Simulation summary

| Compound | Symmetry | Functional | Remark | Formation energy [eV/atom] |
|---|---|---|---|---|
| SrCo3AlGa | P6_3/mmc | DFT (PBEsol) | - | -0.13 |
| ordered Ga0.5Al0.5P | R3m | PET-OMAD-S (machine-learned potential) | - | -0.48 |
| BaSrTa2N2O4 | I4mm | r2SCAN+rVV10 | - | -2.68 |
| CaLaAu2 | Fm-3m | optB88-vdW | - | -0.92 |
| Ta3Si2 | P4/mbm | rMS-RPBEl | - | -0.53 |
| LiFe2IO6 | R3 | r2SCAN+rVV10 | - | -1.31 |
| YBO2Se | Cmc21 | DFT-LDA | doubtful: it includes the strain energy of another functional's geometry | -2.67 |
| YPt2Zn | I4/mmm | DFT-LDA | - | -0.87 |